According to r2SCAN, tetragonal Ca$_4$AsPO (space group I4mm, No. 107) (remark: without LO-TO splitting) has a highest phonon wavenumber at q = 0 (without LO–TO splitting) of 445 cm⁻¹. At the PBEsol level, trigonal RbLiGeF$_6$ (space group P312, No. 149) shows a C33 of 45.23 GPa, a C44 of 14.05 GPa, a Poisson's ratio ν$_H$ in the Hill approximation of 0.293, a v$_L$ (polycrystal) of 3.724 km s⁻¹, a polycrystalline transverse sound velocity of 2.014 km s⁻¹ and a Θ$_D$ (elastic) of 268.0 K. According to LDA, tetragonal Sr$_3$Sc$_2$O$_6$ (space group I4/mmm, No. 139) (ε$_{biax}$ = +2.4% in the (001) plane) has a calculated band gap E$_g$ of 2.61 eV. According to r2SCAN, cubic Ba$_2$AuBi (space group Fm$\bar{3}$m, No. 225) (cell parameters taken from Ba$_2$AuSb) has a mean nearest-neighbour distance of 3.579 Å and an average of the 8 shortest interatomic distances from the Bi site of 3.579 Å.